Computed values

Formula & Method & Remark & Result \\
\hline
single Ru adatom on W-substituted Mo(110) (W in 1/4 of the top layer) & transition-state theory on PBEsol with r2SCAN+rVV10's prefactor & not checked against measurements; the added element's arrangement is assumed & single-path hopping rate in the most favourable direction at 25 °C 0.0020 s⁻¹; single-path hopping rate in the most favourable direction at 100 °C 2.1 s⁻¹; single-path hopping rate in the most favourable direction at 250 °C 5800 s⁻¹; single-path hopping rate in the most favourable direction at 400 °C 470000 s⁻¹ \\
a single Mo adatom on Co(0001) with Cr in a quarter of its top layer & transition-state theory on r2SCAN+rVV10 with RPBE's prefactor & not checked against measurements; the added element's arrangement is assumed & single-path hopping rate in the most favourable direction at 25 °C 68000 s⁻¹; single-path hopping rate in the most favourable direction at 100 °C 2.5e+06 s⁻¹; single-path hopping rate in the most favourable direction at 250 °C 1.5e+08 s⁻¹; single-path hopping rate in the most favourable direction at 400 °C 1.4e+09 s⁻¹ \\
lone Ir adatom on a single pseudomorphic Ir layer supported on Rh(111) & transition-state theory on RPBE with PBEsol's prefactor & not checked against measurements; the added element's arrangement is assumed & single-path hopping rate in the most favourable direction at 25 °C 1.6e+06 s⁻¹; single-path hopping rate in the most favourable direction at 100 °C 2.8e+07 s⁻¹; single-path hopping rate in the most favourable direction at 250 °C 7.3e+08 s⁻¹; single-path hopping rate in the most favourable direction at 400 °C 4.4e+09 s⁻¹ \\
isolated Cu_ad on Ru(0001) (biaxial tension, ε = 1.5%) & transition-state theory on PBEsol with r2SCAN+rVV10's prefactor & not checked against measurements & single-path hopping rate in the most favourable direction at 25 °C 9.7e+09 s⁻¹; single-path hopping rate in the most favourable direction at 100 °C 2.9e+10 s⁻¹; single-path hopping rate in the most favourable direction at 250 °C 9.9e+10 s⁻¹ \\
lone molybdenum adatom on a pseudomorphic Nb monolayer film on W(110) & transition-state theory on RPBE with r2SCAN+rVV10's prefactor & not checked against measurements; the added element's arrangement is assumed & single-path hopping rate in the most favourable direction at 25 °C 3.4e+06 s⁻¹; single-path hopping rate in the most favourable direction at 100 °C 4.8e+07 s⁻¹; single-path hopping rate in the most favourable direction at 250 °C 1e+09 s⁻¹; single-path hopping rate in the most favourable direction at 400 °C 5.4e+09 s⁻¹ \\
a single Au adatom on bare TiN(111), ending in Ti & transition-state theory on r2SCAN+rVV10 with rev-vdW-DF2's prefactor & this method missed its lab check on barriers; the program warned about an electronic state; the slab's magnetism may be an artefact; only a scale, as the barrier is under 3 kT & single-path hopping rate in the most favourable direction at 400 °C 9.6e+10 s⁻¹ \\
a single Mg adatom on Cu(100) & transition-state theory on RPBE with r2SCAN+rVV10's prefactor & the same calculation in r2SCAN+rVV10 missed its lab check on barriers & single-path hopping rate in the most favourable direction at 25 °C 2.6e+08 s⁻¹; single-path hopping rate in the most favourable direction at 100 °C 1.8e+09 s⁻¹; single-path hopping rate in the most favourable direction at 250 °C 1.7e+10 s⁻¹; single-path hopping rate in the most favourable direction at 400 °C 5.6e+10 s⁻¹ \\
one adsorbed H atom on an Ni(100) substrate & transition-state theory on r2SCAN+rVV10 with RPBE's prefactor & this method missed its lab check on barriers; only a scale, as the barrier is under 3 kT & single-path hopping rate in the most favourable direction at 100 °C 1.5e+11 s⁻¹; single-path hopping rate in the most favourable direction at 250 °C 4.5e+11 s⁻¹; single-path hopping rate in the most favourable direction at 400 °C 7.9e+11 s⁻¹ \\
single Cu adatom on Pt-substituted Ta(110) (Pt in 1/4 of the top layer) & transition-state theory on r2SCAN+rVV10 & not checked against measurements; the added element's arrangement is assumed & single-path hopping rate in the most favourable direction at 25 °C 12000 s⁻¹; single-path hopping rate in the most favourable direction at 100 °C 560000 s⁻¹; single-path hopping rate in the most favourable direction at 250 °C 4.5e+07 s⁻¹; single-path hopping rate in the most favourable direction at 400 °C 5.1e+08 s⁻¹ \\
one adsorbed Au atom on an Ir(111) substrate & transition-state theory on PBEsol with r2SCAN+rVV10's prefactor & the same calculation in r2SCAN+rVV10 missed its lab check on barriers; only a scale, as the barrier is under 3 kT & single-path hopping rate in the most favourable direction at 400 °C 6.2e+10 s⁻¹ \\
a single Cl adatom on Pt(111) & transition-state theory on RPBE with r2SCAN+rVV10's prefactor & the same calculation in r2SCAN+rVV10 missed its lab check on barriers; only a scale, as the barrier is under 3 kT & single-path hopping rate in the most favourable direction at 400 °C 6.1e+11 s⁻¹ \\
single Ru adatom on uncoated MgO(100) & transition-state theory on r2SCAN+rVV10 & this method missed its lab check on barriers; assumes that the spin changes freely along the path & single-path hopping rate in the most favourable direction at 25 °C 1.4e+07 s⁻¹; single-path hopping rate in the most favourable direction at 100 °C 1.5e+08 s⁻¹; single-path hopping rate in the most favourable direction at 250 °C 2.4e+09 s⁻¹; single-path hopping rate in the most favourable direction at 400 °C 1.1e+10 s⁻¹ \\
single W adatom on uncoated AlN(10-10) & transition-state theory on rev-vdW-DF2 with r2SCAN+rVV10's prefactor & the same calculation in r2SCAN+rVV10 missed its lab check on barriers; assumes that the spin changes freely along the path & single-path hopping rate in the most favourable direction at 25 °C 2300 s⁻¹; single-path hopping rate in the most favourable direction at 100 °C 160000 s⁻¹; single-path hopping rate in the most favourable direction at 250 °C 2e+07 s⁻¹; single-path hopping rate in the most favourable direction at 400 °C 2.9e+08 s⁻¹ \\
a single Ti adatom on monolayer 1T-HfS2 & transition-state theory on PBEsol with r2SCAN+rVV10's prefactor & the same calculation in r2SCAN+rVV10 missed its lab check on barriers & single-path hopping rate in the most favourable direction at 25 °C 2.9e-09 s⁻¹; single-path hopping rate in the most favourable direction at 100 °C 5.7e-05 s⁻¹; single-path hopping rate in the most favourable direction at 250 °C 4.5 s⁻¹; single-path hopping rate in the most favourable direction at 400 °C 2300 s⁻¹ \\
single Ta adatom on clean Si(100)-p(2×2) with buckled dimers & transition-state theory on PBEsol with r2SCAN+rVV10's prefactor & the same calculation in r2SCAN+rVV10 missed its lab check on barriers; assumes that the spin changes freely along the path & single-path hopping rate in the most favourable direction at 25 °C 1.7e-30 s⁻¹; single-path hopping rate in the most favourable direction at 100 °C 5.8e-22 s⁻¹; single-path hopping rate in the most favourable direction at 250 °C 3.1e-12 s⁻¹; single-path hopping rate in the most favourable direction at 400 °C 7.8e-07 s⁻¹ \\